Calculated properties

orthorhombic B4 Nb1 V2 (001) surface [Immm], V termination above B / DFT (r2SCAN) / outward relaxation of surface V atoms relative to the slab center: -0.08 Å
Ba3Zn2P4 [C2/m], (20-1) surface, ending in half a plane of Ba over P / r2SCAN+rVV10 / outward relaxation of surface Ba atoms relative to the slab center: -0.25 Å
orthorhombic S4 Sc2 Sr1 (100) surface [Pnma], Sr termination above S / DFT (r2SCAN) / outward relaxation of surface Sr atoms relative to the slab center: -0.40 Å
monoclinic B5 Y2 (001) surface [P2₁/c], half a layer of Y termination above B, Y, B, B, 2 B, 2 B, B, B, Y, B and 2 Y / DFT (r2SCAN) / outward relaxation of surface Y atoms relative to the slab center: -0.08 Å
monoclinic In2 Se4 Sn1 (201̄) surface [C2/m], Se termination above In, Se and Sn / r2SCAN+rVV10 / outward relaxation of surface Se atoms relative to the slab center: 0.14 Å
monoclinic KCrF₃ (021) surface, 2 F termination above F / r2SCAN+U / outward relaxation of surface F atoms relative to the slab center: -0.36 Å
RbBF4 [Pnma], (100) surface, ending in Rb over F / DFT (r2SCAN) / outward relaxation of surface Rb atoms relative to the slab center: -0.25 Å
trigonal Co1 F6 Mg1 Zn1 (101̄0) surface [P3̄1c], ZnF₂ (out of ZnCoF₄) termination above CoF₂ (out of ZnCoF₄) and Mg₂F₄ / r2SCAN+U / outward relaxation of surface Zn atoms relative to the slab center: -0.19 Å / outward relaxation of surface F atoms relative to the slab center: 0.03 Å
monoclinic C₆H₆O₄ (001) surface [P2₁/m], H termination above H, C and 2 H / r2SCAN+rVV10 / outward relaxation of surface H atoms relative to the slab center: -0.01 Å
RuP3 [P-1], (001) surface, ending in P over Ru / DFT (r2SCAN) / outward relaxation of surface P atoms relative to the slab center: 0.07 Å
C11b Zr₂Pd (001) surface, half a layer of Pd termination above Zr / DFT (r2SCAN) / outward relaxation of surface Pd atoms relative to the slab center: -0.34 Å
KLi3PbO4 [P-1], (114) surface, ending in KLi3PbO4 over KLi3PbO4 / DFT (r2SCAN) / outward relaxation of surface Pb atoms relative to the slab center: -0.11 Å / outward relaxation of surface K atoms relative to the slab center: -0.04 Å
TmNi4Au [F-43m], (100) surface, ending in half a plane of Au over 2 Ni / DFT (r2SCAN) / outward relaxation of surface Au atoms relative to the slab center: -0.22 Å
orthorhombic Ti₃Sn (110) surface, Ti termination above Sn / DFT (r2SCAN) / outward relaxation of surface Ti atoms relative to the slab center: -0.09 Å
In2Se [Pnnm], (010) surface, ending in half a plane of In over Se, In, In, Se, In, In, Se, In, In, Se and 2 In / r2SCAN+rVV10 / outward relaxation of surface In atoms relative to the slab center: -0.03 Å
Sr5Al2As6 [Pbam], (010) surface, ending in half a plane of Sr over Sr and As / r2SCAN+rVV10 / outward relaxation of surface Sr atoms relative to the slab center: -0.41 Å